DFT results

## TaHf3O (Pm-3m), uniaxially strained by +1.5% along [110]
r2SCAN meta-GGA results
ρ: 13.84 g/cm^3
mean nearest-neighbour distance: 2.401 Å
shortest Hf–neighbor distance in the first coordination shell: 2.200 Å
longest Hf–X distance (X = first-shell neighbor): 2.235 Å
avg. transverse strain εT: -0.402 %

## Sr2SeS (P4/mmm)
r2SCAN meta-GGA results
ρ: 4.055 g/cm^3
mean nearest-neighbour distance: 3.083 Å
mean S–neighbor distance (6 nearest neighbors): 3.083 Å
mean Se–neighbor distance (6 nearest neighbors): 3.083 Å

## VSrNO2 (P4mm)
r2SCAN meta-GGA results
ρ: 4.902 g/cm^3
mean nearest-neighbour distance: 1.931 Å
a-axis lattice constant: 3.731 Å
unit-cell parameter c: 4.491 Å
V-site bond length averaged over the 5 nearest neighbours: 1.860 Å

## AlHg3La (I4mm)
r2SCAN meta-GGA results
ρ: 10.56 g/cm^3
mean nearest-neighbour distance: 2.776 Å
a-axis lattice constant: 4.632 Å
unit-cell parameter c: 11.25 Å
average distance from the Hg site to the atoms in its nearest-neighbour shell: 2.808 Å

## InGa2Al2N5 (Cm)
r2SCAN meta-GGA results
ρ: 5.365 g/cm^3
mean nearest-neighbour distance: 1.925 Å
a-axis lattice constant: 16.76 Å
unit-cell parameter b: 3.202 Å
unit-cell parameter c: 4.532 Å
β angle of the conventional unit cell: 105.7 degrees

## AlAgTi6 (P-6m2)
r2SCAN meta-GGA results
ρ: 5.212 g/cm^3
mean nearest-neighbour distance: 2.830 Å
a-axis lattice constant: 5.741 Å
unit-cell parameter c: 4.711 Å
Al-site bond length averaged over the 12 nearest neighbours: 2.860 Å

## AlGa3P2N2 (Amm2)
r2SCAN meta-GGA results
ρ: 4.427 g/cm^3
mean nearest-neighbour distance: 2.073 Å
a-axis lattice constant: 3.531 Å
unit-cell parameter b: 7.017 Å
unit-cell parameter c: 9.874 Å
N-site bond length averaged over the 4 nearest neighbours: 2.029 Å

## Mg2NaCsAs2 (P4mm)
r2SCAN meta-GGA results
ρ: 3.363 g/cm^3
mean nearest-neighbour distance: 2.937 Å
a-axis lattice constant: 4.477 Å
unit-cell parameter c: 8.727 Å
Cs-site bond length averaged over the 13 nearest neighbours: 4.021 Å

## Ca4AsBiO (I4mm)
r2SCAN meta-GGA results
ρ: 4.395 g/cm^3
mean nearest-neighbour distance: 2.628 Å
a-axis lattice constant: 4.612 Å
unit-cell parameter c: 16.35 Å
Bi-site bond length averaged over the 9 nearest neighbours: 3.325 Å

## CdAgSbO4 (I-4)
r2SCAN meta-GGA results
remark: doubtful: two programs disagree under PBEsol
ρ: 5.412 g/cm^3
a-axis lattice constant: 5.875 Å
unit-cell parameter c: 7.219 Å

## Bi2SSe2 (R-3m)
HSE06+D3 results
ρ: 7.218 g/cm^3
mean nearest-neighbour distance: 2.858 Å
a-axis lattice constant: 4.083 Å
unit-cell parameter c: 29.07 Å
Bi-site bond length averaged over the 6 nearest neighbours: 2.902 Å

## SnCuAg2S4 (Fmm2)
DFT (PBEsol) results
ρ: 5.101 g/cm^3
mean nearest-neighbour distance: 2.335 Å
a-axis lattice constant: 7.652 Å
unit-cell parameter b: 7.655 Å
unit-cell parameter c: 11.70 Å
Cu-site bond length averaged over the 4 nearest neighbours: 2.258 Å

## Co2Si3Ge (Pn-3m)
r2SCAN meta-GGA results
ρ: 5.867 g/cm^3
mean nearest-neighbour distance: 2.329 Å
a-axis lattice constant: 5.378 Å
mean Si–neighbor distance (4 nearest neighbors): 2.329 Å
mean Ge–neighbor distance (4 nearest neighbors): 2.329 Å

## Co2Pt (Cmcm)
r2SCAN meta-GGA results
ρ: 13.84 g/cm^3
mean nearest-neighbour distance: 2.512 Å
a-axis lattice constant: 3.671 Å
unit-cell parameter b: 10.85 Å
unit-cell parameter c: 3.771 Å
Co-site bond length averaged over the 12 nearest neighbours: 2.599 Å

## Hf3WS8 (P-6m2)
r²SCAN+D3(BJ) results
ρ: 6.421 g/cm^3
mean nearest-neighbour distance: 2.516 Å
a-axis lattice constant: 3.430 Å
unit-cell parameter c: 24.77 Å
Hf-site bond length averaged over the 6 nearest neighbours: 2.531 Å

## Sn2Pb3SeTe4 (R-3m)
r2SCAN meta-GGA results
ρ: 7.346 g/cm^3
mean nearest-neighbour distance: 3.171 Å
a-axis lattice constant: 4.524 Å
unit-cell parameter c: 55.41 Å
Sn-site bond length averaged over the 6 nearest neighbours: 3.185 Å

## Cu2Sc (P6/mmm)
r2SCAN meta-GGA results
ρ: 6.148 g/cm^3
mean nearest-neighbour distance: 2.553 Å
a-axis lattice constant: 4.158 Å
unit-cell parameter c: 3.104 Å
Cu-site bond length averaged over the 3 nearest neighbours: 2.401 Å

## PdB (P4/nmm)
r2SCAN meta-GGA results
ρ: 8.740 g/cm^3
mean nearest-neighbour distance: 2.099 Å
a-axis lattice constant: 2.909 Å
unit-cell parameter c: 5.265 Å
Pd-site bond length averaged over the 4 nearest neighbours: 2.140 Å

## HfY2C3 (I4/mmm)
r2SCAN meta-GGA results
ρ: 7.268 g/cm^3
mean nearest-neighbour distance: 2.366 Å
a-axis lattice constant: 3.478 Å
unit-cell parameter c: 14.82 Å
C-site bond length averaged over the 6 nearest neighbours: 2.464 Å

## BaAu2B2 (I4/mmm)
r2SCAN meta-GGA results
ρ: 9.307 g/cm^3
mean nearest-neighbour distance: 2.516 Å
a-axis lattice constant: 4.156 Å
unit-cell parameter c: 11.42 Å
Au-site bond length averaged over the 4 nearest neighbours: 2.262 Å

## AlW8C3 (P422)
r2SCAN meta-GGA results
ρ: 16.70 g/cm^3
mean nearest-neighbour distance: 2.318 Å
a-axis lattice constant: 5.526 Å
unit-cell parameter c: 4.994 Å
mean Al–neighbor distance (10 nearest neighbors): 2.513 Å
mean C–neighbor distance (10 nearest neighbors): 2.387 Å

## V2MgF6 (C2/m)
r²SCAN+D3(BJ) results
remark: not the ground state
ρ: 3.648 g/cm^3
mean nearest-neighbour distance: 2.036 Å
a-axis lattice constant: 9.972 Å
unit-cell parameter b: 3.180 Å
unit-cell parameter c: 6.906 Å
β angle of the conventional unit cell: 93.33 degrees

## ZnCaO2 (Cmcm)
HSE06 hybrid DFT results
ρ: 4.585 g/cm^3
mean nearest-neighbour distance: 2.063 Å
a-axis lattice constant: 3.189 Å
unit-cell parameter b: 10.94 Å
unit-cell parameter c: 5.711 Å
Ca-site bond length averaged over the 6 nearest neighbours: 2.429 Å

## Be3Hg3Se4Te2 (P3m1)
r2SCAN meta-GGA results
ρ: 6.689 g/cm^3
mean nearest-neighbour distance: 2.406 Å
a-axis lattice constant: 4.083 Å
unit-cell parameter c: 20.63 Å
Hg-site bond length averaged over the 4 nearest neighbours: 2.681 Å